DFT results

## Mg14MnGa (space group P-6m2), neutral Mn-on-Mg antisite (next to 2 Ga and 10 Mg), 48-atom cell
rMS-RPBEl results
density of states N(E) averaged over approximately E<sub>F</sub> ± 0.4 eV: 0.431 states/eV per atom
spin polarization ratio near the Fermi energy: -25.15 %
total magnetization of the cell: 16.04 μ_B
maximum atom-resolved spin moment: 4.052 μ_B

## monoclinic ScPdNiSi<sub>3</sub> (space group C2/m), Ag<sub>Pd</sub> defect, sublattice concentration 1/8
r2SCAN meta-GGA results
density of states N(E) averaged over approximately E<sub>F</sub> ± 0.4 eV: 0.370 states/eV per atom

## hexagonal BaMg<sub>6</sub>Ag<sub>4</sub> (space group P-6m2), Ca<sub>Mg</sub> defect (11-fold site), sublattice concentration 1/18
r2SCAN+SOC results
density of states N(E) averaged over approximately E<sub>F</sub> ± 0.4 eV: 0.511 states/eV per atom

## trigonal Zr<sub>3</sub>NbAl<sub>2</sub>C<sub>2</sub> (space group P3m1)
mBEEF results
density of states N(E) averaged over approximately E<sub>F</sub> ± 0.4 eV: 0.357 states/eV per atom